InGaZnO4 in a low-density amorphous state at 4.75 g/cm³, Ga atom (bonded to 4 O; 3.76 Å from the defect) at two interstitial H from a split H2 (charge 0; as one H on metal and a hydroxyl; the metals nearest to either H are Zn at 1.9 Å, In at 1.9 Å, Ga at 2.4 Å, In at 2.5 Å and Zn at 3.2 Å)
functional: DFT-r2SCAN
remark: such values missed their lab check; a learned potential made the glass; the sign means little, as η is near 1
quadrupole coupling C_Q of ⁷¹Ga: -15.5 MHz
field-gradient asymmetry η: 0.95

substitutional H on one Si site 0.4 Å below the Si-terminated TaSi2(10-12) surface, H relaxed to one side of the vacancy, including the energy of vacancy formation
functional: BEEF-vdW on rescaled rev-vdW-DF2 geometries
remark: the same calculation in rev-vdW-DF2 missed its lab check on pure metals
substitution energy (H taken from gaseous ½ H2, Si returned to solid Si): 0.46 eV
segregation energy (from the like site 4.2 Å deep, negative if this site is favored): -2.14 eV

α-Ga2O3 (R-3c) with Ge at 3.12% of the Ga positions and a dopant density of 1.3 × 10²¹ /cm³, neutral dopants arranged periodically, fixed undoped r2SCAN cell, without spin-orbit interaction
functional: HSE06 on r2SCAN geometries
remark: not checked against measurements
Fermi level above the conduction band edge (undoped host with as many electrons in rigid bands): 1.294 eV
density of states at the Fermi level (undoped host with as many electrons in rigid bands): 1.9e+21 per eV per cm³

pristine RuO2(110), ordered monolayer of the sulfonic acid C12H26O3S (R-SO3H → RSO3* + H*, R = dodecyl, H* on a surface anion), 5.1 molecules per square nanometre, with 2 in the computational cell
functional: r2SCAN+rVV10 on rev-vdW-DF2 geometries
remark: not checked against measurements; r2SCAN+rVV10's magnetism here may be an artefact
work function of the uncoated surface: 5.60 eV

aluminum-substituted ZrO2 in the ferroelectric o-phase (Pca21) with a cation doping level of 6.25%, a compensating vacancy concentration of 1.56% of O sites and sequential dopant filling of adjacent (001) cation layers, Zr30Al2O63 supercell, zero stress
functional: r2SCAN+rVV10
remark: not checked against measurements
lattice constant a: 5.259 Å
lattice constant b: 5.049 Å
lattice constant c: 5.072 Å

cubic HfN (Fm-3m, No. 225), Cr_Hf center
functional: optB86b-vdW on r2SCAN geometries
magnetic moment of Cr: 2.34 μB

gas-phase ligand-exchange reaction IrHF5 + AlH3 → IrH2F4 + AlH2F
functional: transition-state theory with Eckart tunneling on PW6B95-D3(BJ)//ωB97X-D3(BJ)
remark: not checked against measurements; in ωB97M-V at 300 °C it's limited by collisions, so only an upper bound; needs a change of spin, so may be far slower; overstated, as the saddle lies below the reactants; a path in another spin may be far faster; strong spin-orbit coupling is left out
log10 of the rate constant in cm³ molecule⁻¹ s⁻¹ (100 °C, quartet path, high-pressure limit): -9.4
log10 of the rate constant in cm³ molecule⁻¹ s⁻¹ (200 °C, quartet path, high-pressure limit): -9.3
log10 of the rate constant in cm³ molecule⁻¹ s⁻¹ (300 °C, quartet path, high-pressure limit): -9.3
log10 of the rate constant in cm³ molecule⁻¹ s⁻¹ (400 °C, quartet path, high-pressure limit): -9.2

antiferrodistortive SrTiO3, Pd_Ti center, total spin moment of 1 μB in the -1 charge state and 2 μB in the -2 charge state
functional: DD-r2SCAN
remark: depends on the cell's size; may include a distortion of the host itself; such barriers missed their lab check, and real ones can be far lower
Marcus capture barrier (electron capture at charge -1): 0.01 eV
Marcus capture barrier (hole capture at charge -2): 0.27 eV

Zr(NEtMe)4 adsorbed on bare Al(111), adsorbed as the whole molecule, 0.69 per square nanometre
functional: r2SCAN+rVV10
remark: some Bader basins are ill defined
net Bader charge on the adsorbate: -0.60 e

Si-I, nearest-neighbor Sn_Si–Se_Si pair, global-minimum configuration found for each charge state
functional: DFT-HSE06
transition level above valence band (+2/+1): 0.59 eV
pressure coefficient of the transition level's height above the valence band (+2/+1): -4 meV/GPa
pressure coefficient of the transition level's depth below the conduction band (+2/+1): -14 meV/GPa

amorphous In-Ga-Zn oxide (In:Ga:Zn = 2:1:3), O atom (bonded to 2 In and 1 Ga; 2.94 Å from the defect) at an O vacancy (charge 0; the missing O was bonded to 2 In and 2 Zn; nearest metals In at 1.3 Å, Zn at 2.1 Å, In at 2.4 Å, Zn at 3.1 Å and Zn at 3.1 Å)
functional: LAK on r2SCAN geometries
remark: such values missed their lab check; a learned potential made the glass
quadrupole coupling C_Q of ¹⁷O: 4.24 MHz

amorphous HfO2 film on amorphous InGaZnO4, In atom (bonded to 5 O at 2.03 to 2.26 Å; 3.2 Å from the defect's centre; 0.2 Å into the amorphous InGaZnO4 from the interface) at an O vacancy (charge +2; 1.9 Å into the amorphous HfO2 from the interface) in a stack
functional: HSE06 ΔSCF
remark: atoms' shifts narrowly missed their lab check; one small model of the interface; includes a wider rearrangement of the stack; atoms move off their sites; the defect has rebonded away from its first site
core-level In 3d binding-energy shift (relative to the mean line inside the amorphous InGaZnO4 without the defect): 0.31 eV

cubic InP (F-43m, No. 216), Ga_P center, charge 0, spin 1, about C3v symmetry, nucleus: In with 3 P at 2.54 to 2.57 Å and 1 Ga at 2.69 Å, 2.69 Å from the atom with the most spin, mean of 3 alike
functional: r2SCAN on HSE06 geometries
remark: the ground state is unsure
net spin on the atom (in its Voronoi cell): 0.167 electrons

cubic GaAs, nearest-neighbor Se_As–As_Ga pair, charge +1, atom: Se with 3 Ga at 2.45 to 2.46 Å and 1 As at 3.02 Å, part of the defect
functional: PBEsol ΔSCF on r2SCAN geometries
remark: such values missed their lab check, which had only other elements; one k-point can split like atoms by about 0.3 eV
core-level Se 3d binding-energy shift (relative to Se on As's site at charge +1): -0.75 eV

the aqueous cleavage of the Ge-N bond of GeF3-NHGe(OH)3 (a cluster model of the oxidised surface of a nitride of Ge) by HCl, 3 further explicit waters, etchant at 1 mol/L, its parts already together, associative path
functional: PBE0-D3(BJ)/SMD//B3LYP-D4
remark: this method missed its lab check
Gibbs energy of the reactant complex relative to the separated reactants (25 °C): 13.0 kJ/mol
Gibbs energy of the first intermediate relative to the separated reactants (adduct, 25 °C): -20.7 kJ/mol
Gibbs energy of the second transition state relative to the separated reactants (H transfer, 25 °C): -14.6 kJ/mol
Gibbs energy of the second intermediate relative to the separated reactants (adduct, 25 °C): -23.9 kJ/mol
Gibbs energy of the third transition state relative to the separated reactants (Ge-O forms, 25 °C): -12.3 kJ/mol
Gibbs energy of the third intermediate relative to the separated reactants (adduct, 25 °C): -60.2 kJ/mol

α-cristobalite SiO2(101) with 4.9 single silanols per nm², surface O atom (bonded to Si, and to Ru of the adsorbate; 0.2 Å below the adsorbate-free surface's top heavy atom) beside the adsorbed product of the step O-Ru(C5H5)* + H2O → O-Ru(OH)* + CpH (earlier: RuCp2 binds at O-H and loses Cp as CpH), coverage 0.61 per nm²
functional: r2SCAN+rVV10
remark: another spin state is lower; the product may have lower forms
bond length O-Si: 1.60 Å
bond length O-Ru (to the adsorbate): 2.00 Å

HfC (Fm-3m), dissolved In, rich limits set by the pure elements or spontaneous vacancies, ignoring other compounds
functional: RPBE on r2SCAN geometries
remark: the same calculation in r2SCAN missed its lab check; this route is in doubt
equilibrium activation energy of diffusion by Hf vacancies, from its most stable site (Hf-rich): 10.54 eV
equilibrium activation energy of diffusion by Hf vacancies, from its most stable site (C-rich): 9.42 eV

hcp-Ru STGB (11-24)[1-100] with In solute, solute on the Ru site 2.6 Å away from the interface plane, boundary area of 0.65 nm² per solute atom
functional: DFT-r2SCAN
remark: this method missed its lab check
segregation energy from a substitutional site in bulk Ru (negative if bound): 0.13 eV

tetragonal MoSi2 (I4/mmm, No. 139), suspended (101)-oriented film, 1.19 nm in thickness,, 12-atomic-layer slab, both surfaces Si-terminated, unrelaxed spacing of 0.99 Å to the subsurface Mo layer, ordered O adlayer (7.4 atoms/nm²) on the top surface, T = 300 K, transport along [1-1-1]
functional: DFT-r2SCAN
remark: not checked against measurements
ballistic conductance per width (Fermi level shifted by -0.2 eV): 7.03 G₀/nm
ballistic conductance per width (Fermi level shifted by -0.1 eV): 6.16 G₀/nm
ballistic conductance per width (Fermi level shifted by +0.1 eV): 4.18 G₀/nm
ballistic conductance per width (Fermi level shifted by +0.2 eV): 3.87 G₀/nm

TiCp(NMe2)3 adsorbed on bare C54-TiSi2(001), adsorbed as the whole molecule, 0.64 per square nanometre
functional: r2SCAN+rVV10
remark: partly dissociated, with a bond stretched by over 18%; the thin slab distorts; the surface is metastable, as it has a lower form; at best metastable, as a reacted form is lower in r2SCAN+rVV10; a bond of the surface opens
work function change on adsorption: -0.48 eV

hydroxylated α-Al2O3(0001) surface with 15.3 bridging OH groups per nm², Zr atom (in C9H24N3Zr; bonded to 3 N, and to 3 O of the surface) of the adsorbed product of the step O-H* + Zr(NEtMe)4 → O-Zr(NEtMe)3* + HNEtMe, θ = 0.73 nm⁻²
functional: r2SCAN ΔSCF on r2SCAN+rVV10 geometries
remark: not checked against measurements; the product may have lower forms; less sure for a transition metal in a compound
core-level Zr 3d5/2 binding-energy shift (relative to Zr bonded to 4 N in gaseous Zr(NEtMe)4): -0.73 eV
initial-state part of the Zr 3d5/2 shift (relative to Zr bonded to 4 N in gaseous Zr(NEtMe)4): -0.12 eV
final-state (screening) part of the Zr 3d5/2 shift (relative to Zr bonded to 4 N in gaseous Zr(NEtMe)4): -0.61 eV

amorphous In-Ga oxide (In:Ga = 2:1), O atom (neighbours Ga at 1.91 Å (which has 4 O), In at 2.15 Å (4 O), In at 2.23 Å (6 O), In at 2.30 Å (5 O); 2.61 Å from the defect) at an O vacancy with one H 2.6 Å away (charge -1; as H on metal; the missing O was bonded to 3 In and 1 Ga; the metals nearest to the vacant site are In at 1.7 Å, Ga at 2.2 Å, In at 2.2 Å, Ga at 2.5 Å and Ga at 3.5 Å)
functional: r2SCAN ΔSCF
remark: not checked against measurements; a learned potential made the glass; metals trap two of the electrons, and in HSE06 such forms are almost never as stable as charge +1; without the cell's charged background, about 0.2 eV higher per unit of positive charge
core-level O 1s binding-energy shift (relative to its element's mean in the defect-free film): 0.20 eV

clean (110)-oriented AlSb surface, reaction AsH2C(CH3)3(g) → AsHC(CH3)3* + H* (dissociative adsorption; AsHC(CH3)3 goes to the Al atom and H to the Sb atom) at two bonded surface atoms (bare Al and bare Sb), 1.61 nm² surface cell
functional: r2SCAN+rVV10
remark: this method missed its lab check on barriers
activation barrier (from the adsorbed state): 1.26 eV
transition-state energy (relative to the separated reactants): 0.11 eV
reverse barrier: 0.69 eV

reaction Al(Me-amd)Cl2* → Al(Me-amd)Cl* + Cl* on Al/Cu-terminated η2-CuAl(001) (axes b < c < a), Me-amd: N,N'-dimethylacetamidinate
functional: r2SCAN+rVV10//rev-vdW-DF2
remark: the same calculation in rev-vdW-DF2 missed its lab check
activation barrier from the adsorbed reactant: 0.46 eV
energy of the transition state relative to the gas-phase reactant: -1.74 eV

amorphous In-Ga-Zn oxide (In:Ga:Zn = 3:2:1), In atom (bonded to 6 O; 2.76 Å from the defect) at interstitial H (charge -1; as a hydroxyl; nearest metals Ga at 2.4 Å, In at 2.8 Å, Zn at 2.9 Å, Zn at 3.0 Å and Ga at 3.6 Å)
functional: HSE06 on r2SCAN geometries
remark: such values missed their lab check, which had only other elements; a learned potential made the glass; it may ionize in a larger cell; metals trap two of the electrons, and in HSE06 such forms are almost never as stable as charge +1; includes a lasting rearrangement of the glass
quadrupole coupling C_Q of ¹¹⁵In: -243 MHz

bare Mo(110), band of the bend of CH bonded to two C and two Mo (mixed with the bend of CH bonded to two C and Mo; C-C stretch of CH bonded to two C and Mo; the 4th highest in wavenumber of 7 such; 2 modes per cell) at the reacting site before the step C5H5* → C5H4* + H* (earlier: Cp is adsorbed alone), 1.1 nm² cell
functional: rev-vdW-DF2
remark: not checked against measurements
infrared intensity (per cell, field normal to the surface): 1.1 km/mol

clean monoclinic HfO2(001) slab, surface Hf atom (bonded to 5 O, and to O and F of the adsorbate; 1.2 Å below the adsorbate-free surface's top heavy atom) beside reacted hexafluoroacetylacetone (enol) (split into C5HF6O2 (on Hf and O) and H (on O)), θ = 0.95 nm⁻²
functional: HSE06 ΔSCF on r2SCAN+rVV10 geometries
remark: its lab check passed, but had no case like this; the surface is metastable, as it has a lower form; its calibration, in a metal, may not carry over; other products may be lower; less sure for a transition metal in a compound
core-level Hf 4f7/2 binding energy (from the vacuum level of the adsorbate-free surface, calibrated to one measured line): 22.18 eV

IrCp(CO)2 adsorbed on Ir(100)
functional: r2SCAN+rVV10//rev-vdW-DF2
remark: the same calculation in rev-vdW-DF2 missed its lab check; an adsorbate's ring lies on the surface, and has nearly left its metal
adsorption energy (negative if bound): -5.28 eV
formation energy (against Ir(s), CH4(g), H2O(g) and H2(g)): 6.34 eV

amorphous oxide with a metal composition of In:Ga:Zn = 4:1:1, O atom (bonded to 2 In, 1 Ga and 1 Zn at 1.85 to 2.39 Å), no defects, quench #5
functional: r2SCAN with semicore states
remark: such values missed their lab check; a learned potential made the glass
quadrupole coupling C_Q of ¹⁷O: 3.96 MHz

bare, unpassivated (101) surface of the anatase polymorph of TiO2, surface O atom (bonded to 3 Ti, and to Hf of the adsorbate; 0.8 Å below the adsorbate-free surface's top heavy atom) beside intact adsorbed HfCl4, θ = 0.86 nm⁻²
functional: PBEsol ΔSCF on r2SCAN+rVV10 geometries
remark: its lab check passed, but had no case like this
core-level O 1s binding energy (from the vacuum level of the adsorbate-free surface, calibrated to one measured line): 535.78 eV
core-level O 1s binding-energy shift (relative to the substrate's own line): 0.11 eV

amorphous indium zinc oxide with an atomic In:Zn ratio of 1:5, O atom (neighbours Zn at 1.91 Å (which has 4 O), Zn at 1.97 Å (4 O), Zn at 2.02 Å (4 O), In at 2.25 Å (6 O)), sample 1, generated by quenching, no defect introduced, smeared by 1 eV, energy axis anchored to the peak position measured for ZnO
functional: LAK with a full core hole on r2SCAN geometries
remark: such values missed their lab check; a learned potential made the glass
onset of the O K-edge absorption (where the cross-section reaches 0.25 Mb): 532.04 eV
centroid of the O K-edge absorption (over 528 to 548 eV): 538.49 eV
peak energy of the O K-edge absorption (1st of 2 peaks): 534.2 eV
peak energy of the O K-edge absorption (2nd of 2 peaks): 539.9 eV

hydroxyl-terminated bixbyite In2O3(111) with 3.4 bridging OH groups per square nanometer, surface O atom (bonded to 3 In; accepting an H bond from N; 0.5 Å below the adsorbate-free surface's top heavy atom) beside reacted Hf(NMe2)4 (turned into C8H25HfN4 (with H from the slab, on In and O)), θ = 0.56 nm⁻²
functional: PBEsol ΔSCF on r2SCAN+rVV10 geometries
remark: its lab check passed, but had no case like this; other products may be lower
core-level O 1s binding energy (from the vacuum level of the adsorbate-free surface, calibrated to one measured line): 533.78 eV
core-level O 1s binding-energy shift (relative to the substrate's own line): -0.27 eV